First-principles data

Compound & Space group & System & Method & Remark & Result \\
\hline
monoclinic AgGeSiP3(010) surface & Cm, no. 8 & - & the study of adsorption in HSE06+D4 (starting from r2SCAN's structures) & at this coverage & ΔE_H* (HSE06+D4) -0.22 eV \\
Cs3Bi2I6Cl3 & P-3m1 & (0001) surface & r2SCAN+rVV10 & - & ionisation energy 6.27 eV \\
monoclinic Pb4ZnTiNb2O12(011) surface & Pm, no. 6 & - & r2SCAN meta-GGA & may be polar & surface energy σ 1.00 J m⁻² \\
Ba2BiF2 & I4/mmm & (103) surface & r2SCAN meta-GGA & - & r2SCAN energy change on adsorption of H2 without dissociation -0.08 eV \\